Hf₂CO (space group R3m, No. 160); r2SCAN; resistivity times mean free path, ρλ (along c) 19.09 10⁻¹⁶ Ω m²
NiAs-type NiSb, at a pressure of 15 GPa; PBEsol; resistivity times mean free path, ρλ (along c) 10.36 10⁻¹⁶ Ω m²
NaCu₂ intermetallic (space group P6/mmm, No. 191); PBEsol; resistivity times mean free path, ρλ (along c) 20.88 10⁻¹⁶ Ω m²
IrO2 (space group P42/mnm), +2.4% biaxial strain in the (001) plane; PBEsol; resistivity times mean free path, ρλ (along c) 16.66 10⁻¹⁶ Ω m²; energy relative to the unstrained cell 16.86 meV/atom; mean in-plane stress, positive in tension 10.16 GPa
Al₃N₂As (space group P3m1, No. 156); r²SCAN+D3(BJ); resistivity times mean free path, ρλ (along c) 27.88 10⁻¹⁶ Ω m²
Zn₃In₂ intermetallic (space group R3̄m, No. 166); PBEsol; resistivity times mean free path, ρλ (along c) 10.54 10⁻¹⁶ Ω m²
AgAl₄ intermetallic (space group I4/m, No. 87); r2SCAN; resistivity times mean free path, ρλ (along c) 6.406 10⁻¹⁶ Ω m²
Ti3AlC (space group Pm-3m), -1.5% biaxial strain in the (001) plane; PBEsol; resistivity times mean free path, ρλ (along c) 14.17 10⁻¹⁶ Ω m²; energy relative to the unstrained cell 8.080 meV/atom; mean in-plane stress, positive in tension -6.264 GPa
α-Ti (space group P6₃/mmc, No. 194), at a pressure of 4.5 GPa; r2SCAN; resistivity times mean free path, ρλ (along c) 10.15 10⁻¹⁶ Ω m²
Li2F (space group P-3m1); PBEsol; resistivity times mean free path, ρλ (along c) 214.8 10⁻¹⁶ Ω m²
hcp Re (space group P63/mmc), at 2.5 GPa; optB88-vdW; resistivity times mean free path, ρλ (along c) 4.507 10⁻¹⁶ Ω m²
NaAg₂ intermetallic (space group Fd3̄m, No. 227), (001) in-plane biaxial strain of +1.5%; PBEsol; resistivity times mean free path, ρλ (along c) 13.87 10⁻¹⁶ Ω m²; energy relative to the unstrained cell 2.278 meV/atom; mean in-plane stress, positive in tension 1.152 GPa
CuAl2-type AgIn₂; PBEsol; resistivity times mean free path, ρλ (along c) 10.12 10⁻¹⁶ Ω m²
Pt₂Al₃ intermetallic (space group P3̄m1, No. 164), -0.5% [0001] uniaxial strain; PBEsol; resistivity times mean free path, ρλ (along c) 27.19 10⁻¹⁶ Ω m²; energy relative to the unstrained cell 0.327 meV/atom; uniaxial stress, positive in tension -1.340 GPa
LaAl2Ge2 (space group P-3m1), -2% uniaxial strain along [0001]; PBEsol; resistivity times mean free path, ρλ (along c) 68.50 10⁻¹⁶ Ω m²; energy relative to the unstrained cell 2.259 meV/atom; uniaxial stress, positive in tension -1.782 GPa
hafnium tin titanium nitride (HfSnTiN₃) (space group I4mm, No. 107); r2SCAN; resistivity times mean free path, ρλ (along c) 72.61 10⁻¹⁶ Ω m²